Computed values

crystal & case & functional & remark & high-frequency dielectric constant along a & clamped-ion permittivity along the b axis & cc component of the high-frequency dielectric tensor ε∞ \\
\hline
anatase TiO2 co-doped with 1 Be and 2 Ta on Ti sites per 8 formula units & energetically preferred among sampled configurations, mechanically free, P1 structure, axes a ≤ b of the anatase parent cell & DFT-PBEsol & the same calculation in PBEsol on the r2SCAN+rVV10 structure missed its lab check & 5.92 & 6.05 & 5.49 \\
Y-substituted SrHfO3 perovskite (2 Y replacing Sr, 1 Sr vacancy, 8-f.u. cell) & lowest-energy configuration found, zero stress, space group Pm, pseudocubic axes with a ≤ b ≤ c & DFT (LDA) & the same calculation in PBEsol on the r2SCAN+rVV10 structure missed its lab check & 4.41 & 4.44 & 4.53 \\
coherent periodic TiO2/GeO2 multilayer in the anatase structure with (001)-oriented layers & 1/1 periodicity in cation planes, stress-free I-4m2 structure, ideal anatase frame with a ≤ b & PBEsol on r2SCAN+rVV10 geometries & this method missed its lab check & 5.29 & 5.29 & 5.36 \\
rutile-phase TiO2 containing 1 La and 1 P in place of Ti atoms per 8 formula units & most stable ordering identified (P1), optimized at zero stress, undistorted rutile axes labeled so that a ≤ b & DFT-PBEsol & the same calculation in PBEsol on the r2SCAN+rVV10 structure missed its lab check; the rutile cell is partly reconstructed & 4.75 & 5.16 & 5.72 \\